- molybdenum [Im-3m], Ni_Mo + O_i defect complex, 108-site supercell, 2.76 Å apart, sharing no host neighbours, O beside 5 Mo: r2SCAN shortest O-Mo distance 1.93 Å